{"formula": "Sr2Pd2Bi3", "case": "(100) slab, around 11 Å in thickness, indices relative to the ordered structure's axes, outermost Bi exchanged for Sb", "xc": "r²SCAN", "density of states within about 0.2 eV of the Fermi energy [states/eV per atom]": 0.274}
{"formula": "SnGe4C", "sg": "I-4m2", "xc": "r²SCAN+SOC", "density of states within about 0.2 eV of the Fermi energy [states/eV per atom]": 0.159}
{"formula": "Pt2CuGa", "sg": "I4/mmm", "case": "(100) facet, 7.9 Å thick layer", "xc": "HISS+SOC", "density of states within about 0.2 eV of the Fermi energy [states/eV per atom]": 0.274}
{"formula": "FeSi (iron monosilicide)", "case": "(110) slab, approx. thickness 14 Å, Mn instead of the outermost Fe", "xc": "r²SCAN", "density of states within about 0.2 eV of the Fermi energy [states/eV per atom]": 0.204, "spin polarization near the Fermi level [%]": -6.52, "largest single-site spin moment (m_max) [Bohr magnetons]": 2.657}
{"formula": "CaAuBi2", "sg": "P4/nmm", "case": "(100) facet, 11.7 Å thick layer", "xc": "HSE06", "density of states within about 0.2 eV of the Fermi energy [states/eV per atom]": 0.373}
{"formula": "TaNbSi", "sg": "Fmmm", "xc": "r²SCAN", "density of states within about 0.2 eV of the Fermi energy [states/eV per atom]": 0.560}
{"formula": "Be2Ru", "sg": "P63/mmc", "case": "(10-10) facet, 3.7 Å thick layer", "xc": "r²SCAN", "density of states within about 0.2 eV of the Fermi energy [states/eV per atom]": 0.593}
{"formula": "TaNb2Mo3", "sg": "Cmmm", "xc": "BLYP", "density of states within about 0.2 eV of the Fermi energy [states/eV per atom]": 0.648}